[MACE-MPA-0 (machine-learned potential)] CoNiPtRu (Pmmm): lowest q = 0 optical phonon frequency ν_opt (minus sign if imaginary) = 102.5 cm-1
[GW (G₀W₀@PBEsol)] O3-type CoNaO2: calculated minimum direct energy gap = 1.618 eV